Simulation summary

* Ta3ZrC4 (Cmmm, orthorhombic), pair: Ta Zr: PET-MAD, in a cluster expansion on structures that the potential relaxed and DFT didn't share of antisites at 1000 K by a learned potential's cluster expansion 75 %, ordering energy by a learned potential's cluster expansion -1 meV per atom
* Al4NiYGe2 (R-3m, rhombohedral), pair: Al Ge: PET-OMATPES, in a cluster expansion on structures that the potential relaxed and DFT didn't share of antisites at 1000 K by a learned potential's cluster expansion 0.0 %, ordering energy by a learned potential's cluster expansion 281 meV per atom